Calculated properties

| compound | space group | method | computed band gap Eg [eV] | expt. |
|---|---|---|---|---|
| NbSBr | R3m, no. 160 | HSE06 hybrid DFT | 1.08 | - |
| ZnInGaS4 | P3m1, no. 156 | HSE06 hybrid DFT | 0.15 | - |
| Na2SiSe3 | P-1, no. 2 | HSE06 hybrid DFT | 3.19 | - |
| Sr2AuSb | Fm-3m, no. 225 | r2SCAN meta-GGA | 0.85 | - |
| hexagonal ZnIn2S4 | P6_3mc, no. 186 | HSE06 hybrid DFT | 1.08 | optical gap 2.44 eV (hexagonal, powder, hydrothermal flower-like particles about 1 um across, approximate value, UV-vis diffuse reflectance) |
| KYCd2Te4 | P-3m1, no. 164 | HSE06 hybrid DFT | 1.97 | - |
| Ba2LaCuSe4 | Cmc2_1, no. 36 | HSE06 hybrid DFT | 1.94 | - |
| KCuCl3 | C2/m | HSE06 hybrid DFT | 2.49 | - |
| Sn2IF3 | Cmcm, no. 63 | r2SCAN+rVV10 | 2.62 | - |
| CuSbTeSe | P3m1 | HSE06+D3 | 1.06 | - |
| K2Se3 | Pnma, no. 62 | HSE06 hybrid DFT | 1.75 | - |
| Li2AgSb | F-43m | r2SCAN+rVV10 | 0.69 | - |